Calculated properties

| Formula | Space group | Theory | Remark | Formation energy from the elements [eV/atom] |
|---|---|---|---|---|
| chromium gallium oxide CrGaO3 | R3c, rhombohedral | LAK | doubtful: it includes the strain energy of another functional's geometry | -2.33 |